Simulation summary

1. Ag2SiS3 (space group Cc): DFT (PBEsol) (remark: doubtful) static ε<sub>r</sub> 10.1
2. ScSe (scandium monoselenide) (space group P6<sub>3</sub>/mmc): r²SCAN-L DOS within ~0.4 eV of E<sub>F</sub> 0.715 states/eV per atom
3. arsenopyrite-type iridium dinitride, uniaxially strained by +2.4% along [010]: SevenNet-l3i5 (machine-learned potential) (remark: without LO-TO splitting) highest phonon wavenumber at q = 0 (without LO–TO splitting) 794 cm-1
4. Ba3LaO4 (space group C2/m), -4.5% biaxial strain in the (001) plane: SevenNet-0 (machine-learned potential) E<sub>strain</sub> 27.93 meV atom⁻¹, average in-plane stress (tensile positive) -4.548 GPa
5. CaAl2O4 (space group P21/m), -1.2% uniaxial strain along [100]: r2SCAN meta-GGA static ε<sub>r</sub> 9.7
6. CoNiPd (space group Imm2): r2SCAN meta-GGA (remark: without LO-TO splitting) highest phonon wavenumber at q = 0 (without LO–TO splitting) 243 cm-1
7. ordered In<sub>1.5</sub>Ga<sub>0.5</sub>NAs (space group Amm2): HSE06 hybrid DFT (remark: without LO-TO splitting) highest phonon wavenumber at q = 0 (without LO–TO splitting) 471 cm-1
8. Heusler NbNi<sub>2</sub>Ga (space group Fm-3m): PET-OMat-S (machine-learned potential) (remark: without LO-TO splitting) highest phonon wavenumber at q = 0 (without LO–TO splitting) 198 cm-1
9. MgPd5Se (space group P4/mmm): MS-B86bl DOS within ~0.2 eV of E<sub>F</sub> 0.268 states/eV per atom
10. V3TiRh2 (space group P4mm): DFT (PBEsol) second-order elastic constant C<sub>33</sub> 324.0 GPa, second-order elastic constant C<sub>44</sub> 85.96 GPa, Poisson's ratio (Hill) 0.355, longitudinal sound velocity v<sub>l</sub> (polycrystalline) 6.111 km/s, transverse acoustic velocity v<sub>T</sub> in polycrystalline form 2.894 km/s, Debye temperature Θ<sub>D</sub> from the average sound velocity 406.7 K
11. Cu2Ag (space group Cmcm): MACE-MPA-0 (machine-learned potential) (remark: without LO-TO splitting) highest phonon wavenumber at q = 0 (without LO–TO splitting) 201 cm-1
12. Mg3CdSSeTe2 (space group Cm): HSEsol calculated band gap 2.26 eV